DFT results

When iPrOH adsorbed on bare β-Ga2O3(010) (coverage 0.73 per nm², intact) is calculated with r²SCAN+rVV10 (remark: the surface is metastable, as it has a lower form), the closest bonding distance of adsorbate O to surface Ga is 1.94 angstrom, the shortest O-H···O hydrogen bond length, from the adsorbate's H to the acceptor is 1.50 angstrom, the largest change in d(O–H) from the free to the adsorbed molecule is 0.083 angstrom and the largest change in d(C–O) from the free to the adsorbed molecule is 0.034 angstrom.